| compound | symmetry | system | method | result |
|---|---|---|---|---|
| MgCrZr2N4 | I-4m2 | - | r2SCAN | volume 11.0 Å³/atom |
| Gd2 O7 Pd2 | P21, monoclinic | neutral vacant O site (Va_O), O-rich | r2SCAN | defect formation energy 0.94 eV |
| Ge2 S3 Sc5 | I4/mmm, tetragonal | - | r2SCAN | theoretical band gap 0.00 eV |
| CdP2H | P21/c | - | r2SCAN | density 3.76 g/cm³; energy above competing phases 43 meV/atom; cohesive energy 2.65 eV/atom |